Q: What does r2SCAN give for tetragonal LaTaGe(100) surface [P4/nmm, no. 129] (6.1 Å thick film)?
A: The calculated bandgap energy is 0.00 eV.

Task: estimate the HSE06 result for rhombohedral TiCo2Al2 [R3m, no. 160].
Answer: calculated bandgap energy 0.00 eV

Q: What does r2SCAN give for tetragonal YSc2InC [P4/mmm, no. 123]?
A: The calculated bandgap energy is 0.00 eV.

Q: What does r²SCAN+rVV10 give for trigonal CuGa4 [P3121, no. 152]?
A: The calculated bandgap energy is 0.00 eV.

Task: estimate the HSE06 result for tetragonal CaNi2Ga2(100) surface [P4/nmm, no. 129] (6.2 Å thick film).
Answer: calculated bandgap energy 0.00 eV

Task: estimate the HSE03 result for orthorhombic In5Ge(010) surface [Cmmm, no. 65] (8.2 Å thick film).
Answer: calculated bandgap energy 0.00 eV

Task: estimate the HISS result for orthorhombic GaB4As5 [Imm2, no. 44].
Answer: calculated bandgap energy 1.37 eV

Task: estimate the PBEsol result for monoclinic CdZn4Te5(010) surface [Cm, no. 8] (8.7 Å thick film).
Answer: calculated bandgap energy 1.74 eV

Q: What does HISS give for tetragonal IrCuO4(110) surface [I41md, no. 109] (4.4 Å thick film) (remark: doubtful)?
A: The calculated bandgap energy is 0.23 eV.

Q: What does r²SCAN+rVV10 give for cubic Y2CoZn [Fm-3m, no. 225]?
A: The calculated bandgap energy is 0.00 eV.

Task: estimate the evGW@r²SCAN result for cubic Tl2MnCl6 [Fm-3m, no. 225].
Answer: calculated bandgap energy 3.64 eV

Task: estimate the HSE06 result for the (001) surface of YZn3 [Pnma] (9.9 Å film).
Answer: calculated bandgap energy 0.00 eV

Task: estimate the HSE06 result for monoclinic Rh2CoSe6(100) surface [C2/m, no. 12] (9.1 Å thick film).
Answer: calculated bandgap energy 0.00 eV

Task: estimate the HSEsol result for SmCuSi [P63/mmc].
Answer: calculated bandgap energy 0.00 eV

Task: estimate the HSE06 result for tetragonal Mg2AgGaSe4 [I-42m, no. 121].
Answer: calculated bandgap energy 2.47 eV

Q: What does HISS give for tetragonal CdZn2O3 [I-4m2, no. 119]?
A: The calculated bandgap energy is 2.54 eV.

Q: What does BEEF-vdW give for tetragonal Tl2WBr6(101) surface [I4/m, no. 87] (17.6 Å thick film)?
A: The calculated bandgap energy is 0.00 eV.

Q: What does BEEF-vdW give for tetragonal YZnNiGe2(100) surface [I-4m2, no. 119] (8.0 Å thick film)?
A: The calculated bandgap energy is 0.00 eV.

Task: estimate the r2SCAN result for cubic Nb2VW(110) surface [Fm-3m, no. 225] (9.0 Å thick film).
Answer: calculated bandgap energy 0.00 eV

Q: What does PBEsol give for hexagonal Mg3ZnAl3Ge2(10-10) surface [P-62m, no. 189] (5.8 Å thick film)?
A: The calculated bandgap energy is 0.00 eV.

Q: What does PBEsol give for rhombohedral B4PAsSb2 [R3m, no. 160]?
A: The calculated bandgap energy is 0.41 eV.

Task: estimate the HSE06 result for the (110) surface of CsBr2 [I4/mmm] (6.9 Å film).
Answer: calculated bandgap energy 3.32 eV

Task: estimate the r2SCAN result for monoclinic Au6Ag2In(010) surface [C2/m, no. 12] (4.2 Å thick film).
Answer: calculated bandgap energy 0.00 eV

Task: estimate the HSE06 result for tetragonal Rb2TeBr4I2(101) surface [I4/m, no. 87] (6.4 Å thick film).
Answer: calculated bandgap energy 2.90 eV

Task: estimate the HSE06 result for a (010) film of Li2PbO3 (about 14 Å thick, with Sn for the outermost Pb).
Answer: calculated bandgap energy 2.38 eV

Q: What does PBEsol give for the (101) surface of LiBiF4 [I41/a] (9.6 Å film)?
A: The calculated bandgap energy is 4.92 eV.

Task: estimate the HSE06 result for orthorhombic BaHg2(110) surface [Imma, no. 74] (8.6 Å thick film).
Answer: calculated bandgap energy 0.00 eV

Task: estimate the HSE06 result for trigonal Ni2CuIn2 [P3m1, no. 156].
Answer: calculated bandgap energy 0.00 eV

Task: estimate the GW (G0W0@HSE06) result for tetragonal CsRbSe [P4/nmm, no. 129].
Answer: calculated bandgap energy 3.36 eV

Q: What does BLYP give for a (110)-oriented slab of NbPdZn2 (≈8-Å-thick layer with the outermost Nb substituted by Ti, indices in the ordered crystal's lattice basis)?
A: The calculated bandgap energy is 0.00 eV.

Task: estimate the HSE12s result for monoclinic Na2Cu2ZrS4(010) surface [C2/m, no. 12] (5.5 Å thick film).
Answer: calculated bandgap energy 1.45 eV

Q: What does HSE12 give for the (0001) surface of Au2Cu3 [R-3m] (3.6 Å film)?
A: The calculated bandgap energy is 0.00 eV.